Calculated properties

PET-OMat-S (machine-learned potential) run on Mn5FeSn2 [#38] finished: bulk modulus B0 = 173 GPa
DFT (LDA) run on Ag5CuSn6 [#164] finished: ΔEf = -0.02 eV/atom